First-principles data

Calculations on the reaction SiClCH3* → CH3* + SiCl* on Mo(110) with rev-vdW-DF2 yield a breaking C-Si bond distance at the TS of 2.21 Å, a magnitude of the TS imaginary frequency with the slab atoms held fixed of 258 cm⁻¹, a q_Bader(ads) at the TS of -0.61 e and an E_ZPE(TS) − E_ZPE(IS) of -0.08 eV.
With rev-vdW-DF2, we obtain for the reaction Si(CH3)(OCH(CH2N(CH3)2)(CH3))* → SiOCH(CH2N(CH3)2)(CH3)* + CH3* on Ni(111) a breaking C-Si bond distance at the TS of 2.61 Å, a magnitude of the TS imaginary frequency with the slab atoms held fixed of 116 cm⁻¹, a q_Bader(ads) at the TS of 0.50 e and an E_ZPE(TS) − E_ZPE(IS) of -0.03 eV.
With rev-vdW-DF2, we obtain for the decomposition of surface-bound SiF₂CH₃ to surface-bound CH₃ and SiF₂ on silicon-terminated TaSi₂(101̄2) a breaking C-Si bond distance at the TS of 2.09 Å, a magnitude of the TS imaginary frequency with the slab atoms held fixed of 158 cm⁻¹, a q_Bader(ads) at the TS of -0.43 e and an E_ZPE(TS) − E_ZPE(IS) of -0.04 eV.
Calculations on cyclo[C(CH₂CH₃)(SiCl)CHCHCHCH]* dissociation to (EtCp)* and SiCl* over Ru/Si-terminated RuSi(110) in the CsCl structure with rev-vdW-DF2 yield a breaking C-Si bond distance at the TS of 2.57 Å, a magnitude of the TS imaginary frequency with the slab atoms held fixed of 154 cm⁻¹, a q_Bader(ads) at the TS of 0.07 e and an E_ZPE(TS) − E_ZPE(IS) of -0.05 eV.